| Compound | Symmetry | Case | Theory | Remark | Result | experiment |
|---|---|---|---|---|---|---|
| AlBN2 | - | Si substituting for B in a sheet, 1 in 8 | HSE06 hybrid DFT | - | electron affinity χ 1.97 eV | - |
| TiMo3N4 | P63/mmc, hexagonal | - | DFT (PBE) | - | density of states within about 0.4 eV of the Fermi energy 0.469 states/eV per atom | - |
| YSc2InN4 | I-4m2, tetragonal | - | DFT (PBEsol) | without LO-TO splitting | maximum zone-center phonon frequency (no LO-TO splitting) 511 cm⁻¹ | - |
| (11-20) ScZnAlO4 surface | R3m, rhombohedral | film thickness 4.9 Å | DFT (PBEsol) | - | mean NN distance 1.849 Å; height difference between the highest and lowest nuclei in the film 4.741 Å; shortest nearest-neighbor distance 1.701 Å | - |
| Ti2MoSi6 | C222 | - | r2SCAN meta-GGA | - | density of states within about 0.4 eV of the Fermi energy 0.289 states/eV per atom | - |
| KF | - | (110) surface slab, t ≈ 11 Å, outermost K atoms replaced with Na | r2SCAN meta-GGA | - | electron affinity χ 1.14 eV | - |
| ordered Sn0.25Si0.75O2 | C2, monoclinic | - | DFT (PBE) | - | lattice parameter along the a axis 7.331 Å; unit-cell parameter b 7.301 Å; lattice constant c 7.341 Å | - |
| InSbTe3 | - | As-on-Te substitution (As_Te) (next to 3 In and 3 Sb) in a sheet, substituted fraction x = 1/12 | r2SCAN meta-GGA | - | electron work function 5.18 eV | - |
| GaS | - | neutral Ga on the S site (Ga_S) in a sheet, 36-atom simulation cell | DFT (PBEsol) | - | total spin moment per cell 1 μ_B; maximum local spin moment 0.104 μ_B | - |
| InBr3 | C2/m | sheet, 1 layer | HSE06@PBE | - | VBM depth below vacuum 8.09 eV | - |
| MnHg2S3 | I-4m2, tetragonal | - | AM05 | - | calculated largest E_g near the Fermi energy 0.277 eV; calculated HOMO-LUMO gap 0.277 eV | - |
| (1 1 0) L10 CoNi surface | - | film thickness 6.9 Å | r2SCAN meta-GGA | - | electron work function 4.61 eV | - |
| (0 1 0) Ga-I surface | - | film thickness 3.9 Å | DFT (PBE) | - | surface energy σ 0.57 J m⁻² | Ga (Cmce): mean surface energy = 0.77 J/m² (293 K) |
| In2Te3 | R-3m, rhombohedral | 2D sheet, 1 monolayer | PBE+D3(BJ) | - | energy of cleavage 0.54 J m⁻² | - |
| rutile VO2 | - | W-on-vanadium substitution (W_V), substituted fraction x = 1/8 | vdW-DF-C09 | - | density of states within about 0.4 eV of the Fermi energy 0.486 states/eV per atom; degree of spin polarisation around E_F 78.74 %; total spin moment per cell 8.98 μ_B; maximum local spin moment 1.295 μ_B | - |
| B32 LiAl | - | Cu-on-Li substitution (Cu_Li), substituted fraction x = 1/16 | DFT-LDA | - | density of states within about 0.4 eV of the Fermi energy 0.179 states/eV per atom | - |
| (0 0 1) B1 NaCl surface | - | film thickness 5.6 Å | SCAN | - | VBM depth below vacuum 7.18 eV | NaCl (Fm-3m): ionisation energy = 9 eV |
| L12 Pd3Pt | - | - | r2SCAN meta-GGA | - | G_Hill 48.71 GPa; polycrystalline Young's modulus (Hill) 135.6 GPa; mixing energy relative to Pt and Pd in the Fm-3m structure -29.09 meV atom⁻¹; Poisson's ratio (Voigt–Reuss–Hill average) 0.392; polycrystalline longitudinal sound velocity 4.387 km/s; transverse sound velocity v_t of the polycrystalline aggregate 1.850 km/s | - |
| (0 1 0) ZrCoH3 surface | Cmcm, orthorhombic | film thickness 15.4 Å | DFT (PBEsol) | - | surface energy σ 2.53 J m⁻² | - |
| ordered Ge0.375Si0.625 | Pmm2, orthorhombic | Ga-on-Ge substitution (Ga_Ge) (site 1 of 3), substituted fraction x = 1/12 | DFT-LDA | doubtful: it includes the strain energy of another functional's geometry | energy of substitution 0.45 eV | - |
| BiPO4 | Cmcm | (001) surface, 10.8 Å film | DFT (PBEsol) | - | surface energy σ 0.38 J m⁻² | - |
| (1 0 0) Ga2AlAs3 surface | I-4m2, tetragonal | film thickness 4.1 Å | DFT (PBE) | - | surface energy σ 0.49 J m⁻² | - |
| (11-20) ordered AlP0.5As0.5 surface | P3m1, trigonal | film thickness 5.9 Å | DFT (PBE) | - | electron affinity χ 4.46 eV | - |
| KAlTe2 | I4/mcm | (101) surface, 5.3 Å film | PBE+D3 | - | VBM depth below vacuum 4.51 eV | - |
| MgCd2ZnO4 | P3m1 | (11-20) surface, 6.8 Å film | DFT-LDA | - | VBM depth below vacuum 5.79 eV | - |
| (1 1 0) bcc Fe surface | - | film thickness 17.7 Å | MEAM (force field) | - | surface energy σ 2.35 J m⁻² | Fe (Im-3m): mean surface energy = 1.95 J/m² (in ultra high vacuum or helium) |
| ordered Ba0.5Sr0.5Hf0.5Ti0.5O3 | F-43m, cubic | neutral vacancy on the Hf sublattice (V_Hf), supercell size: 40 atoms, reference: pure elements | SevenNet-l3i5 (machine-learned potential) | - | formation enthalpy 15.32 eV | - |
| GaAlN2 | Cm | neutral Al interstitial, 36-atom cell | optB88-vdW | - | total spin moment per cell 1 μ_B; maximum local spin moment 0.215 μ_B | - |
| melonite (NiTe2) | - | - | DFT-LDA | - | density of states within about 0.4 eV of the Fermi energy 0.521 states/eV per atom | - |
| CsRbKCrF6 | F-43m, cubic | - | DFT (PBEsol) | - | G_Hill 17.60 GPa; polycrystalline Young's modulus (Hill) 46.15 GPa; highest Γ-point phonon frequency of the simulation cell 533.2 cm⁻¹; maximum local spin moment 2.791 μ_B; Poisson's ratio (Voigt–Reuss–Hill average) 0.311; polycrystalline longitudinal sound velocity 3.988 km/s | - |
| V4Fe4Bi3As | P-43m, cubic | - | r2SCAN meta-GGA | - | volume per atom 16.2 Å³ per atom | - |
| polar orthorhombic ZrO2 | - | N-on-O substitution (N_O) (3-fold site), substituted fraction x = 1/16 | r2SCAN meta-GGA | - | total spin moment per cell 1 μ_B | - |